Simulation summary

| compound | symmetry | functional | remark | mixing enthalpy with respect to Cm Pb₃Hg₃SeTe₅ and Cm Pb₃Hg₃SeS₅ [meV per atom] |
|---|---|---|---|---|
| monoclinic Pb₃Hg₃SeTe₂S₃ | Cm | HSE06 | doubtful: it includes the strain energy of another functional's geometry | 39.80 |